First-principles data

rhombohedral BN | DFT (r2SCAN) | density 2.22 g/cm³ | energy above competing phases -1241 meV/atom | cohesive energy 6.87 eV/atom; vs experiment: density = 2.25 g/cm³ (rhombohedral); BN (cubic, F-43m): cohesive energy = 6.5 eV per atom (corrected for zero-point energy)
LaCuP (P-6m2, no. 187) | r²SCAN+rVV10 | density 6.50 g/cm³ | energy above competing phases 90 meV/atom | cohesive energy 5.09 eV/atom | states at Fermi level 0.65 per eV per atom
BaCu2SnSe4 (Ama2) | r²SCAN+rVV10 | density 5.56 g/cm³ | energy above competing phases 4 meV/atom | cohesive energy 3.97 eV/atom; vs experiment: density = 5.501 g/cm³ (orthorhombic, X-ray density)
CoSc(BO3)2 (R-3) | r²SCAN+rVV10 | density 4.17 g/cm³ | energy above competing phases 47 meV/atom | cohesive energy 6.51 eV/atom
Na5NpO6 (C2/m, no. 12) | DFT (r2SCAN) | density 4.83 g/cm³ | energy above competing phases -40 meV/atom | cohesive energy 4.50 eV/atom
LaTaON2 (C2, no. 5) | DFT (r2SCAN) | density 9.10 g/cm³ | cohesive energy 7.09 eV/atom
CaMg2Sb2 (P-3m1, no. 164) | DFT (r2SCAN) | density 3.87 g/cm³ | cohesive energy 3.01 eV/atom; vs experiment: density = 3.95 g/cm³ (Al2CaSi2 type, direct density measurement)
KBaAu2 (Fm-3m) | DFT-PBEsol | density 8.12 g/cm³ | states at Fermi level 0.62 per eV per atom
YPO4 (I41/a) | DFT (r2SCAN) | density 4.70 g/cm³ | energy above competing phases 67 meV/atom | cohesive energy 6.38 eV/atom; vs experiment: YPO4 (xenotime, I41/amd): density = 4.307 g/cm³ (298 K)
ZnAlSbTe (Cm, no. 8) | DFT (r2SCAN) | density 4.88 g/cm³ | energy above competing phases 26 meV/atom | cohesive energy 2.86 eV/atom
Ba3Ga3VSi2O14 (P321) | DFT (r2SCAN) | density 4.98 g/cm³ | cohesive energy 5.76 eV/atom
PbPt2Se3 (P41212, no. 92) | DFT (r2SCAN) | density 8.56 g/cm³ | energy above competing phases 65 meV/atom | cohesive energy 4.05 eV/atom
Ge2C (P42/ncm, no. 138) | BEEF-vdW | density 5.26 g/cm³
β-Ni3Sb | DFT (r2SCAN) | density 9.81 g/cm³ | energy above competing phases 68 meV/atom | cohesive energy 4.19 eV/atom | states at Fermi level 0.61 per eV per atom
BN9 (R3, no. 146) | r²SCAN+D4 | density 1.39 g/cm³ | energy above competing phases 725 meV/atom
BaBiI (P4/nmm, no. 129) | r²SCAN+rVV10 | density 6.80 g/cm³ | energy above competing phases 6 meV/atom | cohesive energy 3.57 eV/atom | states at Fermi level 0.13 per eV per atom
ScNb3S5 (P3m1) | DFT (r2SCAN) | density 5.01 g/cm³ | energy above competing phases 238 meV/atom | cohesive energy 5.52 eV/atom | states at Fermi level 0.32 per eV per atom
ZnMoO2Br4 (C2, no. 5) | r²SCAN+D4 | density 4.24 g/cm³ | energy above competing phases 3 meV/atom
AgAsSe2 (R-3m, no. 166) | r²SCAN+rVV10 | density 6.70 g/cm³ | energy above competing phases 42 meV/atom | cohesive energy 3.01 eV/atom
Pt2Be (Fm-3m, no. 225) | DFT (r2SCAN) | density 16.20 g/cm³ | energy above competing phases 43 meV/atom | cohesive energy 5.60 eV/atom | states at Fermi level 0.34 per eV per atom
Zr5Sn4 (P63/mcm, no. 193) | DFT (r2SCAN) | density 7.69 g/cm³ | energy above competing phases -38 meV/atom | cohesive energy 5.26 eV/atom | states at Fermi level 0.48 per eV per atom
RbTl(SeO4)2 (P321, no. 150) | DFT (r2SCAN) | density 4.75 g/cm³ | energy above competing phases 21 meV/atom | cohesive energy 3.50 eV/atom
TiPd3 (I4/mmm, no. 139) | DFT (r2SCAN) | density 10.31 g/cm³ | energy above competing phases 14 meV/atom | cohesive energy 4.89 eV/atom | states at Fermi level 0.26 per eV per atom
Y2CH2 (P-3m1) | HSE06+D3 | density 4.76 g/cm³
SrCd2In (P4/mmm, no. 123) | DFT-PBEsol | density 6.68 g/cm³ | states at Fermi level 0.61 per eV per atom
LaNiRhAs2 (P4/nmm, no. 129) | DFT (r2SCAN) | density 8.31 g/cm³ | energy above competing phases 34 meV/atom | cohesive energy 4.93 eV/atom | states at Fermi level 0.48 per eV per atom
LiInP2O7 (P21, no. 4) | DFT (r2SCAN) | density 3.53 g/cm³ | energy above competing phases -23 meV/atom | cohesive energy 5.15 eV/atom; vs experiment: density = 3.58 g/cm³ (monoclinic, calculated from lattice parameters)
LaPd2Sb2 (P4/nmm, no. 129) | DFT (r2SCAN) | density 8.61 g/cm³ | energy above competing phases -16 meV/atom | cohesive energy 4.40 eV/atom | states at Fermi level 0.35 per eV per atom
Bi4SnTe7 (P-3m1, no. 164) | rev-vdW-DF2 | density 7.44 g/cm³ | energy above competing phases 4 meV/atom
Y2Th5O13 (R3m, no. 160) | DFT (r2SCAN) | density 8.60 g/cm³ | energy above competing phases 63 meV/atom | cohesive energy 7.79 eV/atom
ordered LuOI0.5Cl0.5 (P4mm, no. 99) | rev-vdW-DF2 | density 7.50 g/cm³ | energy above competing phases 46 meV/atom
rhombohedral CsGeBr3 (R3m) | DFT (r2SCAN) | density 4.03 g/cm³ | energy above competing phases -30 meV/atom | cohesive energy 2.95 eV/atom